Simulation summary

| formula | space group | case | theory | remark | result |
|---|---|---|---|---|---|
| TaAl3 | I4/mmm, No. 139 | D0₂₂, compression along [110] with every stress except the axial one relaxed | PBEsol | - | true compressive stress (at 0.8% compressive strain) 2.56 GPa; true compressive stress (at 2% compressive strain) 6.76 GPa; true compressive stress (at 4% compressive strain) 14.8 GPa; true compressive stress (at 6% compressive strain) 24.3 GPa; true compressive stress (at 8% compressive strain) 35.4 GPa; true compressive stress (at 10% compressive strain) 48.6 GPa |
| TiSi2 | Fddd | C54 structure, axes b < a < c, in compression along [100], other stresses relaxed | PBEsol | past the peak, where the crystal may have given way; past the first instability in r2SCAN | true compressive stress (at 14.8% compressive strain) 70.4 GPa |